| compound | space group | system | functional | remark | result |
|---|---|---|---|---|---|
| CsBrF2 | R-3m, no. 166 | keeping the CsClF2 lattice | HSE06 hybrid DFT | doubtful: it relaxed to a cell whose proportions differ from the given one's by over 8% | calculated energy gap 5.03 eV |
| intermetallic MnAg2Sn | Fm-3m, no. 225 | - | AM05 | - | net magnetization 1.04 Bohr magnetons per atom |